Calculated properties

At the DFT (PBEsol) level, body-centered cubic gold shows a mean Fermi velocity of 14.03 10⁵ m/s, an elastic constant C11 of 165.1 GPa, an elastic constant C12 of 175.1 GPa and an elastic constant C44 of 70.59 GPa.
At the r2SCAN meta-GGA level, InAlNSb (P3m1, no. 156) (under +1.5% shear between [112̄0] and [11̄00]) (remark: doubtful) shows a mean Fermi velocity of 4.352 10⁵ m/s.